Calculated properties

compound & case & functional & remark & average static electronic dipole polarizability [Å^3] \\
\hline
gaseous Sb(SH)2 & name: bis(sulfanyl)antimony & ωB97M-V without VV10//ωB97X-D3(BJ) & not checked against measurements & 13.3 \\